r²SCAN+U+rVV10 run on Mn2Ti2F15 in P21 finished: bulk elastic modulus = 23 GPa
r²SCAN+U run on cubic Cr3B7O13Br boracite finished: bulk elastic modulus = 169 GPa
r²SCAN+rVV10 run on Cs2HgCd2Te4 in Ibam finished: bulk elastic modulus = 20 GPa
r²SCAN run on Ba3SrZr2Nb2O12 in R-3 finished: bulk elastic modulus = 117 GPa
r²SCAN+rVV10 run on NaLi2Al3Sb2Te2Br2 in Pmc21 finished: bulk elastic modulus = 31 GPa
r²SCAN run on Re5RuN2 in P2/m finished: bulk elastic modulus = 397 GPa
r²SCAN run on FeCo3Pt2 in Cmmm finished: bulk elastic modulus = 205 GPa
r²SCAN+rVV10 run on BiSc2SbO8 in Imm2 finished: bulk elastic modulus = 180 GPa
r²SCAN+U run on Ni5O8 in P3121 finished: bulk elastic modulus = 161 GPa
r²SCAN+rVV10 run on Ta7Se4S9 in R3 finished: bulk elastic modulus = 77 GPa
r²SCAN run on FeB3 in P21/m finished: bulk elastic modulus = 283 GPa
r²SCAN+rVV10 run on SbP in P2/m finished: bulk elastic modulus = 30 GPa
r²SCAN run on fcc Zr finished: bulk elastic modulus = 90 GPa [observed: Zr (P63/mmc): bulk modulus 89.8 GPa]
r²SCAN+rVV10 run on TlSe2 in I4/mcm finished: bulk elastic modulus = 33 GPa
PBEsol run on Re3TcC2 in Pmn21 finished: bulk elastic modulus = 416 GPa
r²SCAN run on CaMgBe4N4 in P-3m1 finished: bulk elastic modulus = 181 GPa